With PBEsol, we obtain for silicon-site manganese (Mn_Si) in orthorhombic HfPtSi (No. 62) (sublattice concentration 1/8) a substitution energy of 2.6 eV. With PET-OMat-S (machine-learned potential), we obtain for Sb substituting for Te (8-fold site) in Tl4PbTe3 (I4/mcm) (1 in 12) a substitution energy of 1.1 eV. Calculations on CoSb2F12 (P-1) with LDA yield a largest spin moment on one atom of 2.600 μB. Calculations on the (0001) surface of Ti3Nb2Al2 (R-3m) (6.7 Å film) with AM05 yield a density of states within about 0.2 eV of the Fermi level of 1.558 states/eV per atom. With PBEsol, we obtain for the neutral helium interstitial (He_i) in trigonal Ag5Pb2O6 (No. 162) (39-atom supercell, referenced to the pure elements) a defect formation energy of 0.9 eV. With r²SCAN+rVV10, we obtain for Mo substituting for Cu in delafossite LaCuO2 (R-3m) (1 in 8) (remark: doubtful: differences from other cells or methods may come from unequal k-meshes, smearings or other settings) a largest spin moment on one atom of 2.439 μB. Calculations on trigonal Sc3NiAu2 (No. 164) with r²SCAN yield a volume of 18 Å³/atom. With PBEsol, we obtain for Zr substituting for Ti (3-fold site) in Ti8SiC3 (R-3m) (1 in 16) a density of states within about 0.4 eV of the Fermi level of 0.685 states/eV per atom. Calculations on a neutral Zn vacancy (5-fold site) in Sr3YZn4 (P4/mmm) (32-atom cell, from the pure elements) with r²SCAN+SOC (remark: doubtful: it includes the strain energy of another functional's geometry) yield a defect formation energy of 1.2 eV. With r²SCAN+rVV10, we obtain for a neutral Pd vacancy (4-fold site) in La2Pd3TiGe4 (P-4m2) (30-atom cell) a density of states within about 0.4 eV of the Fermi level of 0.479 states/eV per atom. Calculations on trigonal ScCuGe (No. 157) with HSE12s yield a density of states within about 0.4 eV of the Fermi level of 0.122 states/eV per atom. With optB86b-vdW, we obtain for tetragonal YCu4P2(001) surface (No. 136) (9.4 Å slab) a density of states within about 0.2 eV of the Fermi level of 0.356 states/eV per atom.